First-principles data

r²SCAN predicts that CuSc5Se8 in F-43m, cubic (at 300 kelvin) has a lattice thermal conductivity of 3.6 W/mK, a κ_lat without phonon-isotope scattering of 3.6 W/mK, a lattice thermal conductivity κ_L for 100 nm grains of 2.1 W/mK, a lattice component of thermal diffusivity of 2.2 mm²/s, an isochoric volumetric heat capacity of 1.61 MJ/(m³ K) and an anharmonic phonon line width in % of frequency (heat-capacity-weighted average) of 1.9.
r²SCAN predicts that CaMnSe2 in R-3m (at 600 K) has a lattice thermal conductivity of 1.3 W/mK, a κ_lat without phonon-isotope scattering of 1.3 W/mK, a lattice thermal conductivity κ_L for 100 nm grains of 1.2 W/mK, a lattice component of thermal diffusivity of 0.74 mm²/s, an isochoric volumetric heat capacity of 1.78 MJ/(m³ K) and an anharmonic phonon line width in % of frequency (heat-capacity-weighted average) of 7.6.
r²SCAN+U gives Cu2FeF6 in P21/c, monoclinic (at 300 kelvin) a κ_lat (a axis) of 2.6 W/mK, a κ_L along b of 2.2 W/mK and a lattice thermal conductivity along [001] of 4.0 W/mK.
r²SCAN predicts that AgRhGeS4 in Imma, orthorhombic (at 600 kelvin) has a lattice thermal conductivity of 2.4 W/mK, a κ_lat without phonon-isotope scattering of 2.5 W/mK, a lattice thermal conductivity κ_L for 100 nm grains of 1.7 W/mK, a lattice component of thermal diffusivity of 1.1 mm²/s, an isochoric volumetric heat capacity of 2.14 MJ/(m³ K) and an anharmonic phonon line width in % of frequency (heat-capacity-weighted average) of 2.9.